DFT results

According to DFT-r2SCAN, a neutral C interstitial in Ta4Cr9 (space group R-3m) (52-atom cell) has a greatest distance moved by any host atom of 0.413 Å.
According to N12, a (111) film of Ni6Zn2N (about 12 Å thick (on the ordered crystal's own axes), with Cu for the outermost Ni) has a work function of 4.54 eV.
According to DFT-HSE06, the (100) face of CaNiCN (space group P4/nmm) (8.6 Å film) has a theoretical Eg of 0.00 eV.
According to DFT-HSE06, LuPtAs (space group P63/mmc) has an average DOS within approximately ±0.4 eV of the Fermi level of 0.174 states/eV per atom.